Computed values

Mo-on-Mo(321) thermal ALD (precursor: Mo(C3H5)(C5H5)(CO)2, first co-reactant: O$_{2}$, second co-reactant: H$_{2}$), doses: 10 Pa for 2 s then 100 Pa for 10 s then 100 Pa for 10 s, with 5 s purges; a mean-field microkinetic model on optB88-vdW//rev-vdW-DF2 (worse than guessing on published processes) (remark: this model missed its lab check; every site acts as a step edge in the model; the precursor already loosens a ligand as it lands; the model has no sink for the precursor's carbon, so any that stays limits growth; saturation is unsure, as dense layers rebuild the surface; self-limited growth); net Mo growth per cycle (400 °C): 2.8 atoms/nm²